DFT results

Crystal & Symmetry & System & Functional & Remark & Result \\
\hline
interstitial O2 molecule in 3:1:2 amorphous In-Ga-Zn oxide (ratio In:Ga:Zn) & - & site next to a void, relaxing at q = 0 to triplet O2 with no O–metal bonds, Fermi level at the CBM, referenced to gas-phase O2 & r2SCAN meta-GGA & a learned potential made the glass; not checked against measurements, and a related check on crystals missed; without dispersion; one site in one model & formation energy (charge 0) 0.37 eV; formation energy (charge -1) 0.28 eV \\
appearance of Cl⁺ from gaseous Ti(SiH3)Cl3 under electron impact (co-products: Ti(SiH3)Cl2 + 2 e⁻) & - & - & PBE0-D3(BJ)//ωB97X-D3(BJ) & not checked against measurements & thermochemical threshold energy at 0 K 17.20 eV \\
monoclinic HfO2 & - & niobium on the hafnium site next to an oxygen vacancy defect, 3-fold Hf-coordinated O site, mean distance 2.08 Å, total magnetic moment 1 μB for q = +2 and 0 μB for q = +1 & HISS & this method missed its lab check & transition level above valence band (+2/+1) 4.21 eV; transition level below conduction band (+2/+1) 2.36 eV \\
amorphous Ta2O5 surface bearing 4.7 OH groups per nm² & - & reaction Si(nPr)(OMe)3 → Si(nPr)(OMe)2* + OMe* (Si(nPr)(OMe)3 = trimethoxy(propyl)silane), in-plane cell area 1.27 nm², pressure of the gas 10 Pa & transition-state theory on r2SCAN+rVV10 & this method missed its lab check on sticking probabilities; one patch of a glass that a learned potential made; the product can fall back, so it assumes a further step that takes 1 s; the slab has a lower form & log10 of the net rate per site in s⁻¹, ignoring competing reactions (150 °C) -0.3; log10 of the net rate per site in s⁻¹, ignoring competing reactions (250 °C) -2.9; log10 of the net rate per site in s⁻¹, ignoring competing reactions (350 °C) -5.1; log10 of the net rate per site in s⁻¹, ignoring competing reactions (450 °C) -6.7 \\
nitrogen substituting for oxygen in amorphous indium gallium zinc oxide (In:Ga:Zn = 3:2:1) & - & where the host O had one 1.84 Å bond to Ga and two bonds to In of 2.08 and 2.11 Å & r2SCAN meta-GGA & a learned potential made the glass; not checked against measurements, and a related check on crystals missed; one site in one model & reaction energy of filling the O vacancy (negative if favourable) (from ½N2, charge 0 when empty and -1 when filled, Fermi level at the conduction band minimum) 0.94 eV; reaction energy of filling the O vacancy (negative if favourable) (from ½N2, charge +2 when empty and -1 when filled, Fermi level at the conduction band minimum) 1.87 eV \\
ZnGaInO4 & P2/m & gallium-on-zinc antisite defect next to lithium on the zinc site, ordered rows of gallium and zinc, defect charge 0 & r2SCAN meta-GGA & - & Bader charge of O (one atom 3.4 Å from the defect's centre) -1.30 e; Bader charge of Zn (mean over 2 atoms 3.6 Å from the defect's centre) 1.33 e; Bader charge of O (one atom 4.2 Å from the defect's centre) -1.30 e \\
Mg2Cu & Fddd & averaged over orientations, single crystal with fully diffuse surfaces, with a the shortest axis and c the longest & PBEsol + a Boltzmann size-effect model & not checked against measurements; its bulk resistivity comes from a calculation that missed its lab check & thin-film resistivity at 295 K (5 nm thick) 17.7 μΩ cm; thin-film resistivity at 295 K (10 nm thick) 12.3 μΩ cm; thin-film resistivity at 295 K (20 nm thick) 9.16 μΩ cm; thin-film resistivity at 295 K (50 nm thick) 7.14 μΩ cm \\
diamond cubic Si & - & boron at a substitutional site next to indium at a substitutional site, most stable geometry for each charge state & DD-r2SCAN & the pair may not be bound & relaxation volume (charge -2, Fermi level at the valence band top) -5.8 Å³; relaxation volume (charge -2, Fermi level at the conduction band bottom) -0.4 Å³; slope of the formation energy with tensile biaxial strain in the (001) plane (charge -2, Fermi level at the valence band top) 46 meV/%; slope of the formation energy with tensile strain under uniaxial stress along [110] (charge -2, Fermi level at the valence band top, minimum over orientations) 15 meV/%; slope of the formation energy with tensile strain under uniaxial stress along [110] (charge -2, Fermi level at the valence band top, maximum over orientations) 28 meV/% \\
zinc blende AlN with Lu on 25% of the cation sites & - & stress-free, one quasi-random Al36Lu12N48 cell & HSE06 on r2SCAN+rVV10 geometries & this method missed its lab check & theoretical band gap (counting any defect levels) 4.08 eV \\
amorphous Si2N2O with surface coverages of 1.7 nm⁻² for NH2, 3.4 nm⁻² for OH and 3.4 nm⁻² for NH & - & reaction N-H* + PH2(tBu) → N-PH2* + isobutane (PH2(tBu) = (tert-butyl)phosphine), surface cell area 1.18 nm² & rev-vdW-DF2//r2SCAN+rVV10 & not checked against measurements; its edge-sharing tetrahedra may be unusually reactive; one patch of a glass that a learned potential made; the slab has a lower form & reaction energy (from the separated reactants to the adsorbed products) -0.33 eV; reaction energy (from the separated reactants to the separated products) -0.11 eV; reaction energy (from the separated reactants to the separated products, with the surface annealed) -0.25 eV; desorption energy of the gaseous product 0.22 eV \\
gas-phase reaction Zr(tBu)(OMe)3 → ZrH(OMe)3 + Me2C=CH2 & - & - & PBE0-D3(BJ) & not checked against measurements & activation enthalpy at 298 K (one step) 135.5 kJ/mol; activation entropy at 298 K and 1 bar (one step) -5 J/(mol K) \\
SnH3⁻ formation through loss of neutral NiPr2 in DEA to gaseous SnH3(NiPr2) & - & - & ωB97M-V//ωB97X-D3(BJ) & not checked against measurements & thermochemical threshold energy at 0 K 0.64 eV \\
cyclopentadienyl (Cp) adlayer on Mo(111) & - & supercell area of 1.2 nm² & rev-vdW-DF2 & not checked against measurements; a forced packing, past saturation & mean formation energy per adsorbate (5.0 per nm², against CH4(g) and H2(g)) 4.94 eV; mean formation energy per adsorbate (5.8 per nm², against CH4(g) and H2(g)) 8.62 eV \\
surface reaction Al(CH3CH(CH2)CH3)2(ads) + TiI4(ads) → Al(CH3CH(CH2)CH3)2I(ads) + TiI3(ads) on Al-terminated γ-TiAl(110) & - & - & harmonic transition-state theory on RPBE//rev-vdW-DF2 & may include the slab's own magnetism; the program warned about an electronic state; close to its periodic image, so may depend on the cell's size; no saddle was found on the path & log10 of the backward rate constant in s⁻¹ (300 °C, per site at unit coverages) 5.9 \\
reaction Ti(NH3)(Cp)* → Ti(NH2)(Cp)* + H* on N/Ti-terminated TiN(100) & - & - & rev-vdW-DF2 & - & N-H distance in the transition state (breaking bond) 1.35 Å; magnitude of the transition state's imaginary frequency (rigid slab) 1380 cm-1; net Bader charge on the adsorbate in the transition state 0.40 e; zero-point correction to the forward barrier -0.13 eV \\
an interstitial O2 molecule in amorphous In-Ga-Zn oxide (In:Ga:Zn = 3:1:1) & - & mean over sites beside voids & HSE06 (relaxed in HSE06) & a learned potential made the glass; not checked against measurements, and a related check on crystals missed & transition level below conduction band (0/-2) 0.23 eV; transition level below conduction band (0/-1) 0.35 eV; transition level below conduction band (-1/-2) 0.10 eV \\